We ran ωB97M-V//ωB97X-D3(BJ) on gaseous V(O)H3 (name: trihydridooxovanadium) (remark: not checked against measurements) and found that its vertical ionisation energy (VIE) is 12.00 eV, its EA (vertical) is 1.88 eV, its adiabatic electron affinity EA_ad is 2.45 eV and its vertical photodetachment energy of the anion is 2.78 eV.